Task: estimate the PBE+U result for V5NiO9F3 [Cm].
Answer: a-axis length 6.886 Å, cell length b 6.458 Å, c lattice constant 8.899 Å and conventional unit cell angle β 90.00 deg

Task: estimate the r²SCAN result for TiTaSiGe [Pmm2].
Answer: a-axis length 3.540 Å, cell length b 7.625 Å, c lattice constant 4.694 Å, density 8.636 g/cc, average nearest-neighbor distance 2.594 Å and shortest Si nearest-neighbour distance 2.557 Å